Computed values

Within r2SCAN+rVV10//rev-vdW-DF2, AlH3(N(CH3)3) adsorbed on Ru(0001) precovered with 13.8 Al per nm² (1.02 nm² cell) (remark: the same calculation in rev-vdW-DF2 missed its lab check on clean surfaces; an adsorbed state may be short-lived; it may split as it lands) is found to have a change in adsorption energy from the clean surface (positive if weaker) of 3.52 eV. atomic H adsorbed on Ni/Si-terminated NiSi(111) precovered with 0.6 iPr-dad per nm² (1.54 nm² cell, iPr-dad: 1,4-diisopropyl-1,4-diazabutadiene) was studied in rev-vdW-DF2 (remark: this method missed its lab check on clean surfaces; the clean surface's cell may differ in width), where its change in adsorption energy from the clean surface (positive if weaker) equals -0.01 eV. Within optB88-vdW//rev-vdW-DF2, Rh(acac) adsorbed on Rh(111) precovered with 2.5 I per nm² (1.57 nm² cell, acac: acetylacetonate) (remark: the same calculation in rev-vdW-DF2 missed its lab check on clean surfaces; the clean surface's cell may differ in width) is found to have a change in adsorption energy from the clean surface (positive if weaker) of -0.21 eV. Ir(acac)(CO)2 adsorbed on Ir(111) precovered with 11.2 Al per nm² (1.61 nm² cell, acac: acetylacetonate) was studied in RPBE//rev-vdW-DF2 (remark: the same calculation in rev-vdW-DF2 missed its lab check on clean surfaces; the surface itself rearranges; a bond is so stretched that an adsorbate may be little more than its pieces; the layer rearranges into a higher form than its reference, and a lower one may exist; it may split as it lands; the search may have missed a lower arrangement of the layer; it binds differently on the clean surface), where its change in adsorption energy from the clean surface (positive if weaker) equals -0.94 eV. MoF6 on CH3-precovered Mo(110) (5.3 CH3/nm²) (slab cell with a surface area of 1.12 nm²) was studied in r2SCAN+rVV10//rev-vdW-DF2 (remark: the same calculation in rev-vdW-DF2 missed its lab check on clean surfaces; it binds differently on the clean surface), where its change in adsorption energy from the clean surface (positive if weaker) equals 0.17 eV. SiH2I2 adsorbed on Si-terminated CoSi2(111) precovered with 4.0 (Cp) per nm² (slab cell with a surface area of 1.49 nm²) was studied in r2SCAN+rVV10//rev-vdW-DF2 (remark: the same calculation in rev-vdW-DF2 missed its lab check on clean surfaces; the clean surface's cell may differ in width), where its change in adsorption energy from the clean surface (positive if weaker) equals -0.05 eV. Ni(EtCp)2 adsorbed on Al/Ni-terminated NiAl(110) precovered with 12.2 Al per nm² (1.64 nm² cell) was studied in rev-vdW-DF2 (remark: this method missed its lab check on clean surfaces; it binds differently on the clean surface), where its change in adsorption energy from the clean surface (positive if weaker) equals -0.56 eV. Within RPBE//rev-vdW-DF2, Cu(acac)2 adsorbed on Al-terminated θ-CuAl2(001) precovered with 1.6 acac per nm² (1.83 nm² cell, acac: acetylacetonate) (remark: the same calculation in rev-vdW-DF2 missed its lab check on clean surfaces; the surface itself rearranges; the layer rearranges into a higher form than its reference, and a lower one may exist; it may split as it lands; a bond is so stretched that an adsorbate may be little more than its pieces) is found to have a change in adsorption energy from the clean surface (positive if weaker) of 1.36 eV.